Within r2SCAN, PbZrO3 (space group Amm2) is found to have a NLO coefficient d_powder of 3.77 pm/V, a largest nonlinear optical coefficient d with fundamental and second harmonic polarised in the same direction of 6.28 pm/V and a Miller δ of 0.042 pm/V.
Conduction-band electrons in orthorhombic YMoN3 (space group Ama2, no. 40) was studied in HSE06 with spin–orbit coupling, where its Seebeck coefficient (1e+18 cm⁻³ doping, 300 K) equals -538 uV/K, its Seebeck coefficient (1e+19 cm⁻³ doping, 300 K) equals -342 uV/K, its Seebeck coefficient (1e+20 cm⁻³ doping, 300 K) equals -155 uV/K and its Seebeck coefficient (1e+21 cm⁻³ doping, 300 K) equals -25 uV/K.